DFT results

- MoCl5 on the (321) surface of molybdenum precovered with 10.8 oxygen atoms per nm², A = 1.11 nm²: rev-vdW-DF2 (remark: the layer rearranges into a higher form than its reference, and a lower one may exist; an adsorbed state may be short-lived; it may split as it lands) shortest bond from adsorbate Mo to surface Mo 2.52 Å, shortest bond from adsorbate Cl to surface Mo 2.41 Å, longest Mo-Cl bond length within the adsorbate 2.75 Å